First-principles data

## Pt4Co2Ge3 in Amm2, biaxial ε_∥ = +1%, (001) plane
PBE results
net magnetic moment: 0.18 μB per atom